DFT results

Q: What does DFT (LDA) give for an ultrathin sheet of ordered Sn$_{0.5}$Ge$_{0.5}$Se$_{2}$?
A: The ionization potential is 6.12 eV.

Q: What does SevenNet-0 (machine-learned potential) give for HfNbN$_{2}$ [No. 187]?
A: The arithmetic mean of the Voigt and Reuss shear moduli is 95.71 GPa, the Young's modulus (Voigt–Reuss–Hill average) is 258.8 GPa, the C$_{11}$ is 368.5 GPa, the C$_{12}$ is 231.2 GPa, the C$_{13}$ is 231.4 GPa and the C$_{33}$ is 541.1 GPa.

Q: What does LDA (VWN) give for H2SnMoO6 [R-3]?
A: The calculated smallest direct gap is 1.882 eV.

Task: estimate the HSEsol result for InB2AlN4 [P-4m2].
Answer: calculated smallest direct gap 3.116 eV

Task: estimate the DFT-PBE result for YGaAlN$_{3}$ [No. 8] (+1.5% uniaxial strain along [100]).
Answer: static ε$_{r}$ 13.7

Task: estimate the DFT-PBEsol result for CaInAs [No. 156].
Answer: density 4.766 g/cm3, ⟨d$_{NN}$⟩ 2.803 angstrom, lattice constant a 4.147 angstrom, c-axis lattice parameter 5.376 angstrom and average Ca-site bond length (6 nearest neighbors) 3.136 angstrom

Task: estimate the DFT-PBEsol result for NbH [No. 139] (+0.75% biaxial strain in the (001) plane).
Answer: lowest zone-center optical phonon frequency (negative if imaginary) -324.0 1/cm

Task: estimate the DFT-PBE result for PdIr$_{3}$Ge$_{4}$ [No. 6].
Answer: calculated VBM–CBM gap 0.00 eV

Task: estimate the DFT-PBEsol result for Sr6CN2Te [P4/mmm] (at 3 GPa) (remark: doubtful: the gap is so narrow that the bands may be crossed or inverted).
Answer: calculated VBM–CBM gap 0.10 eV

Q: What does SCAN give for an ultrathin sheet of Sb$_{2}$S$_{3}$ (+0.8% uniaxial strain along a shortest lattice vector)?
A: The electron affinity (EA) is 5.25 eV.

Q: What does DFT-PBEsol give for FePtNi [No. 44]?
A: The volume is 12.4 A^3/atom.

Measurements on unstrained SiC (2H, P63mc) find a band gap of 3.2 eV.
Q: What does GFN1-xTB (tight binding) give for SiC [No. 119] (-1% biaxial strain in the (001) plane)?
A: The calculated VBM–CBM gap is 0.00 eV.